DFT results

Within PBEsol's harmonic phonons, and in part a learned potential's expansion of a structure that it relaxed and DFT didn't, B2 CsI is found to have a zero-point shift of the gap of -108 meV, a shift of the gap at 300 K from the static crystal's of -514 meV and a change of the gap with temperature near 300 K of -1.690 meV/K. Within PBEsol's harmonic phonons, and in part a learned potential's expansion of a structure that it relaxed and DFT didn't, cubic BaF₂ is found to have a zero-point shift of the gap of -671 meV, a shift of the gap at 300 K from the static crystal's of -1072 meV and a change of the gap with temperature near 300 K of -2.142 meV/K. Within PBEsol's harmonic phonons, and in part a learned potential's expansion of a structure that it relaxed and DFT didn't, rock-salt BaO [Fm-3m] is found to have a zero-point shift of the gap of -245 meV, a shift of the gap at 300 K from the static crystal's of -149 meV and a change of the gap with temperature near 300 K of 0.222 meV/K.